Formula & Case & Method & Remark & Result \\
\hline
reaction Ru(C6H6)(tmm)* → Ru(C6H6)* + tmm* on Ru(0001) & tmm: trimethylenemethane & harmonic transition-state theory on optB88-vdW//rev-vdW-DF2 & the same calculation in rev-vdW-DF2 missed its lab check on barriers; the path may rise further; only an estimate, as no saddle converged & log10 of the forward rate constant in s⁻¹ (200 °C) -6.8; log10 of the forward rate constant in s⁻¹ (300 °C) -3.5; log10 of the forward rate constant in s⁻¹ (400 °C) -1.2; log10 of the backward rate constant in s⁻¹ (300 °C, per site at unit coverages) -28.0; log10 of the reaction probability per collision from the gas (300 °C) -5.7 \\
krypton–rhenium neutral-atom pair in isolation & lowest-energy state found, zero impact parameter, as a function of c.m. collision energy & scalar-relativistic ωB97M-V & not checked against measurements; lacks spin-orbit coupling, which matters here & distance of closest approach (at 1 eV) 2.550 Å; distance of closest approach (at 3 eV) 2.150 Å; distance of closest approach (at 10 eV) 1.784 Å; distance of closest approach (at 30 eV) 1.489 Å; distance of closest approach (at 100 eV) 1.188 Å \\
amorphous SiO2 with 4.1 OH per nm² & isopropoxodimethylaluminium adsorbed on a full inhibitor layer of acetic acid (bound by AcOH + OH* → C2H3O2* + H2O; 3.4 per nm²), 1.45 nm² cell & transition-state theory on rev-vdW-DF2//r2SCAN+rVV10 & not checked against measurements; one patch of a glass that a learned potential made; the slab has a lower form; with estimated vibrations & Arrhenius activation energy of molecular desorption (250 °C) 1.18 eV; log10 of the rate constant of molecular desorption in s⁻¹ (150 °C) 6.5; log10 of the rate constant of molecular desorption in s⁻¹ (250 °C) 9.2; log10 of the rate constant of molecular desorption in s⁻¹ (350 °C) 11.0 \\
amorphous Al2O3 surface bearing 7.2 OH groups per nm² & reaction WF6 → WF5* + F* at a full inhibitor layer of acetic acid (bound by AcOH + OH* → C2H3O2* + H2O; 5.4 per nm²), less one molecule per cell,, 1.11 nm² surface unit cell & HSE06-D3(BJ)//r2SCAN+rVV10 & not checked against measurements; a product has no bond to the surface, and might desorb; a surface atom is drawn up, over an unknown barrier; one patch of a glass that a learned potential made; the reference layer relaxed to a lower form; the slab has a lower form & reaction energy (from the separated reactants to the adsorbed products) -0.21 eV \\
gas-phase electron-impact dissociative ionization MoS + e⁻ → S⁺ + Mo + 2e⁻ & - & B2GP-PLYP-D3(BJ)//ωB97X-D3(BJ) & not checked against measurements & thermochemical threshold energy at 0 K 14.03 eV \\
Zn0.67Mg0.33O with 8.33% cation-site Y doping compensated by 4.17% cation-site vacancies in the layered-hexagonal (h-BN-type) phase, layers held planar & zero stress, one Zn26Mg16Y4O48 special quasirandom structure (SQS) & DFT-PBEsol & not checked against measurements & lattice constant a 3.492 Å; lattice constant c 4.359 Å \\
gaseous MoO2Br⁻ & triplet, anion of: bromodioxomolybdenum & r2SCAN-D4//ωB97X-D3(BJ) & the singlet is spin-contaminated, so the true gap may differ much; a ground state's spin is unsure & electronic energy of the singlet relative to the triplet 0.05 eV \\
electron-impact ion-pair formation from gas-phase Ga(NH3) giving NH3⁺ + Ga⁻ & - & B2GP-PLYP-D3(BJ)//ωB97X-D3(BJ) & not checked against measurements; an atom's spin-orbit lowering may be too small & thermochemical threshold energy at 0 K 10.23 eV \\
sinoite (disilicon dinitride oxide) & aluminum interstitial defect (Al_i) & DD-RSH-CAM & a lower state may be missing; this method missed its lab check on levels & emission width at 300 K (electron capture at charge +2) 0.83 eV \\
non-crystalline In–Ga–Zn oxide with [In]:[Ga]:[Zn] = 3:1:2 & O atom (of those within 4 Å) whose 1s level changes most at interstitial H (charge -1) & LAK on r2SCAN geometries & such values missed their lab check; a learned potential made the glass; some sites aren't minima in HSE06; some sites include a lasting rearrangement of the glass; most sites probably have a lower form & size of the quadrupole coupling C_Q of ¹⁷O (mean over 22 sites) 3.69 MHz; size of the quadrupole coupling C_Q of ¹⁷O (lowest of 22 sites) 1.43 MHz; size of the quadrupole coupling C_Q of ¹⁷O (highest of 22 sites) 5.98 MHz; scatter (1σ) of the size of the quadrupole coupling C_Q of ¹⁷O (over 22 sites) 1.11 MHz; size of the quadrupole coupling C_Q of ¹⁷O (mean over the 7 sites where it's bonded to 2 In and 1 Ga) 4.15 MHz; size of the quadrupole coupling C_Q of ¹⁷O (mean over the 4 sites where it's bonded to 2 In and 1 Zn) 4.58 MHz \\
Hf substituting for one Pt atom at a depth of 2.3 Å in Pt(111) & - & BEEF-vdW on rescaled rev-vdW-DF2 geometries & the same calculation in rev-vdW-DF2 missed its lab check on pure metals & substitution energy (Hf taken from solid Hf, Pt returned to solid Pt) -4.92 eV; segregation energy (from the like site 4.6 Å deep, negative if this site is favored) -0.39 eV \\
amorphous Ga-Zn mixed oxide with a molar Ga-to-Zn ratio of 1:5 & Zn atom (bonded to 4 O at 1.95 to 2.01 Å), non-defective cell, melt-quench realization 2 & HSE06 on r2SCAN geometries & such values missed their lab check; a learned potential made the glass & quadrupole coupling C_Q of ⁶⁷Zn 22.3 MHz \\
bare W(110) & surface W atom (bonded to H and 10 W, and to C of the adsorbate; 0.1 Å above the adsorbate-free surface's top heavy atom; one of 2 alike) beside reacted SiH3(NiPr2) (split into C6H16NSi (on W) and H (on W)), coverage 0.88 per nm² & RPBE ΔSCF on r2SCAN+rVV10 geometries & its lab check passed, but had no case like this; other products may be lower & core-level W 4f7/2 binding energy (from the Fermi level, calibrated to one measured line) 31.23 eV; core-level W 4f7/2 binding-energy shift (relative to the substrate's own line) -0.16 eV \\
gas-phase dissociative electron attachment e⁻ + TaCl4(OiPr) → TaCl3(OiPr) + Cl⁻ & - & r2SCAN-D4//ωB97X-D3(BJ) & not checked against measurements & thermochemical threshold energy at 0 K 0.46 eV \\
gas-phase DI channel e⁻ + OsOF → 2e⁻ + OsO⁺ + F & - & CCSD(T)//ωB97X-D3(BJ) & not checked against measurements; some of this molecule's thresholds have a large triples correction; a ground state's spin is unsure & thermochemical threshold energy at 0 K 14.23 eV \\
gaseous Co(MeCp)(CO) & name: carbonyl(methylcyclopentadienyl)cobalt & ωB97M-V//ωB97X-D3(BJ) & not checked against measurements; the double hybrid and the other functionals disagree; spin-contaminated; an electronic state is unsure & vertical electron affinity 0.34 eV \\